Simulation summary

| Formula | Symmetry | System | Theory | Remark | Result |
|---|---|---|---|---|---|
| amorphous Al2O3 with 7.2 OH per 100 Å² of surface | - | reaction O-H* + MoO2Br2 → O-MoO2Br* + HBr at a full inhibitor layer of (dimethylamino)trimethylsilane (bound by SiMe3(NMe2) + H* → SiC3H9* + C2H7N; 2.7 per nm²), 1.11 nm² cell, gas at 10 Pa | transition-state theory on r²SCAN+rVV10 | not checked against measurements; one patch of a glass that a learned potential made; the slab has a lower form; with estimated vibrations | lg(A/s⁻¹) for the forward reaction of the adsorbed reactant, T = 400 °C 13.2 |
| O_Ta defect 4.2 Å beneath the Si-terminated (10-12) surface of TaSi2 | - | O relaxes off the site | rev-vdW-DF2 | - | O height above the topmost atoms of the clean surface -3.17 Å; distance of O from the ideal lattice position 1.59 Å; d_min(O–Si) 1.75 Å; d_min(O–Ta) 2.16 Å; Bader charge on O -1.58 e; largest shift in a host atom's position 0.49 Å |
| cyclo[C(CH2CH3)(SiH)CHCHCHCH]/CsCl-type RuSi(110) (Ru/Si termination) | - | - | rev-vdW-DF2 | this method missed its lab check | formation energy relative to CH4(g), SiH4(g) and H2(g) 5.31 eV |
| scission of surface-bound CCCCC into surface-bound CCCC and a carbon adatom on Ru(10-15) | - | - | harmonic transition-state theory on r²SCAN+rVV10//rev-vdW-DF2 | the same calculation in rev-vdW-DF2 missed its lab check on barriers | log10 k_fwd (s⁻¹) at 200 °C 1.7; log10 k_fwd (s⁻¹) at 300 °C 3.7; log10 k_fwd (s⁻¹) at 400 °C 5.1; log10 kb (s⁻¹ per site, unit coverages) at 300 °C -2.8 |
| zinc-blende InP | F-43m | B on In's site, neutral, 1e20 defects/cm³ | r²SCAN + T-matrix and Boltzmann transport | this method missed its lab check | relative decrease in lattice thermal conductivity κL at room temperature 60 %; added lattice thermal resistivity Δ(1/κL) at room temperature 23 m K/kW |
| beta-Si3N4 | P63/m | Pd on Si's site, net spin 2 μB at charge -2 and 1 μB at charge -3 | HSE06 | such energies were too low in their lab check | vertical transition energy for radiative electron capture, initial charge state -2 0.93 eV; vertical defect-to-conduction-band transition energy, initial charge -3 3.34 eV; Eem for hole capture at q = -3 (vertical, if radiative) 2.43 eV; optical ionization energy (vertical) for hole detrapping from charge -2 4.83 eV |
| bare Rh(111) | - | C atom (bonded to 2 F, and to 2 Rh of the surface) of intact adsorbed CF2, coverage 1.01 per nm² | r²SCAN on r²SCAN+rVV10 geometries | - | C Bader charge (ground state) 1.02 e; final-state partial charge on C from Bader analysis, including the charge of the core hole 0.33 e; Bader electrons gained by the adsorbate upon core-hole creation (overestimates the charge transfer) 1.10 |
| a regular Ga-O bond near the interface of amorphous HfO2 on amorphous InGa3Zn2O8 | - | 2.2 Å into the amorphous InGa3Zn2O8 from interface 1, total charge 0, reaction: Ga-O + H2O → Ga-OH + H-O | RPBE | one path at one site in one model; may include a change elsewhere in the stack; not checked against measurements | energy of the initial state with respect to the neutral site plus free H2O 1.00 eV; transition-state energy relative to the isolated neutral site and gas-phase H2O 1.66 eV; EFS − E(site⁰) − E(H2O, gas) 1.07 eV |
| two-atom system of uncharged Nb and Tl in free space | - | lowest electronic state found, relative to the separate atoms | scalar-relativistic r²SCAN | not checked against measurements | interaction energy at a separation of 0.35 Å 11096.2 eV; interaction energy at a separation of 0.4 Å 7637.1 eV; interaction energy at a separation of 0.45 Å 5336.5 eV; interaction energy at a separation of 0.5 Å 3812.1 eV; interaction energy at a separation of 0.6 Å 2097.9 eV; interaction energy at a separation of 0.7 Å 1228.7 eV |
| amorphous SiO2 with 4.1 OH per nm² | - | methoxo(methyl)bis(methylcyclopentadienyl)hafnium adsorbed, 1.45 nm² cell | r²SCAN+rVV10 | one patch of a glass that a learned potential made; the reference surface relaxed to a lower form; the slab has a lower form | Δμz of the cell on adsorption, with z along the outward normal and positive meaning positive end outward 0.32 e Å; ZPE correction to E_ads 0.05 eV; ΔS_ads^harm at 250 °C, 1 bar -232 J/(mol K) |
| t-Hf0.5Zr0.5O2 (space group P42/nmc) co-doped with 12.5% La and 6.25% Ge on cation sites plus 3.12% compensating V_O per O site | - | stress-free, one quasi-random Hf13Zr13La4Ge2O62 cell | HSE06 | not checked against measurements; the tetragonal cell is distorted, and is tetragonal only on average | shortest lattice parameter of the pseudocubic cell 5.137 Å; second-longest pseudocubic lattice parameter 5.179 Å; longest pseudocubic lattice parameter 5.217 Å |
| gas-phase dissociative ionization e⁻ + MnMe(CO)4 → Mn(CO)4 + CH3⁺ + 2 e⁻ | - | - | B2GP-PLYP-D3(BJ)//ωB97X-D3(BJ) | not checked against measurements; a ground state's spin is unsure; spin-contaminated | Eth (thermochemical, 0 K) 12.32 eV |
| monoclinic (P21/c) ZrO2 with La on 6.25% of the cation sites, Ga on 6.25% of the cation sites and compensating vacancies on 3.12% of the O sites | - | stress-free, one quasi-random Zr28La2Ga2O62 cell | r²SCAN+rVV10 | not checked against measurements | bulk modulus K (VRH) 162 GPa; modulus of rigidity (Hill average) 77 GPa |
| H* on F-precovered, Si-terminated tetragonal MoSi2(112) (9.7 F/nm²) | - | 1.24 nm² cell | r²SCAN+rVV10//rev-vdW-DF2 | the same calculation in rev-vdW-DF2 missed its lab check on clean surfaces; the surface itself rearranges; may include a further rebuilding of the surface | E_form (ref. H2(g)) -0.25 eV; ΔΔE_ads vs. clean surface (positive = weaker binding) 0.37 eV |
| amorphous InGaZnO4 (cooled at 3 K/ps) | - | O atom (bonded to 2 Ga and 1 Zn at 1.83 to 1.93 Å), defect-free, quenched sample 7 | HSE06 on r²SCAN geometries | such values missed their lab check; a learned potential made the glass | ¹⁷O quadrupole coupling constant (C_Q) 6.24 MHz |
| (0001) plane of graphite | - | one impact of a neutral 14 eV Ar atom, incident at 45° from the normal, on a line that passes 2.00 Å from C at the top and 1.01 Å from C at the top, slab at 0 K, depths below the host's highest atom, negative above it | r²SCAN molecular dynamics | one trajectory, not a mean | E_kin of the slab at 1.3 fs 0.00 eV; E_kin of the slab at 9.2 fs 0.00 eV; E_kin of the slab at 17.2 fs 0.02 eV; E_kin of the slab at 25.3 fs 0.11 eV; E_kin of the slab at 34.4 fs 0.87 eV; E_kin of the slab at 38.6 fs 1.86 eV |
| clean AlAs (110) | - | reaction Ga (adatom) + Al (top layer) → Ga (top layer) + Al (adatom) (an adatom's exchange into the top layer), 1.36 nm² cell | r²SCAN+rVV10 | not checked against measurements | energy change of the reaction 0.64 eV |
| pseudomorphic Mo on Al(100) | - | - | r²SCAN+rVV10 in VASP | this method missed its lab check on wetting | Eb(1 ML) = (E_slab + N E_atom − EML/slab)/N 4.86 eV; energy of the substrate-capped first monolayer relative to the uncapped overlayer, per film atom -0.98 eV |
| CH3N* dissociation to CH3* + N* on Si-terminated IrSi(011) (cell axes ordered b < a < c) | - | - | harmonic transition-state theory on optB88-vdW//rev-vdW-DF2 | the same calculation in rev-vdW-DF2 missed its lab check on barriers | log10 k_fwd (s⁻¹) at 200 °C -8.0; log10 k_fwd (s⁻¹) at 300 °C -4.3; log10 k_fwd (s⁻¹) at 400 °C -1.7; log10 kb (s⁻¹ per site, unit coverages) at 300 °C -5.2 |
| bare Mo(110) versus amorphous Si3N4 with surface densities of 4.3 nm⁻² NH2 and 4.3 nm⁻² NH | - | initial uptake of Mo(CO)6 after the inhibitor hexafluoroacetylacetone (enol) (100 Pa; a full layer wherever it stays), precursor at 10 Pa | transition-state theory on r²SCAN+rVV10 (no better than guessing on published processes) | this method missed its lab check on sticking probabilities; first steps on ideal surfaces, not a film's selectivity; one patch of a glass that a learned potential made; the slab has a lower form; this approach missed its lab check on selectivity; uptake on Mo(110) is rough | lg of the substrate-to-substrate uptake rate ratio, Mo(110) divided by Si3N4, T = 150 °C -21.9; lg of the substrate-to-substrate uptake rate ratio, Mo(110) divided by Si3N4, T = 250 °C -18.0; lg of the substrate-to-substrate uptake rate ratio, Mo(110) divided by Si3N4, T = 350 °C -15.3 |
| extra Ba atom in FSG dielectric (SiOF) (7% F) | - | charge +1, Fermi level at mid-gap, mean over cells' lowest sites | HSE06 on r²SCAN geometries | not checked against measurements; the glass is a bond-switching model | E_sol vs. isolated Ba atom -3.03 eV |
| otherwise H-covered Si (001)-2×1 surface with +3.0% in-plane lattice strain | - | reaction Cl* + H* → HCl(g) (recombinative desorption) with one atom from each of two neighbouring top atoms that aren't dimerised (SiH-Cl and SiH-H), 2.51 nm² cell | transition-state theory on ωB97M-V//r²SCAN+rVV10 | r2SCAN+rVV10 missed its lab check on barriers; a lower path may exist | log10 of the rate coefficient for crossing the barrier, in s⁻¹, at 400 °C -4.8; log10 of the rate coefficient for crossing the barrier, in s⁻¹, at 600 °C -0.8; log10 of the rate coefficient for crossing the barrier, in s⁻¹, at 800 °C 1.8; log10 of the rate coefficient for crossing the barrier, in s⁻¹, at 1000 °C 3.6 |
| gaseous BFCl2⁻ | - | doublet, anion of: dichlorofluoroborane | ωB97X-D3(BJ) | - | boron–fluorine distance 1.380 Å; center-to-ligand B-Cl separation 1.885 Å; Cl–B–Cl interatomic angle 111 °; Cl-B-F bond angle 111 ° |
| COOH* → CO* + OH* on Ir(111) | - | - | harmonic transition-state theory on optB88-vdW//rev-vdW-DF2 | the same calculation in rev-vdW-DF2 missed its lab check on barriers | log10 k_fwd (s⁻¹) at 200 °C 9.4; log10 k_fwd (s⁻¹) at 300 °C 10.2; log10 k_fwd (s⁻¹) at 400 °C 10.7; log10 kb (s⁻¹ per site, unit coverages) at 300 °C 6.3 |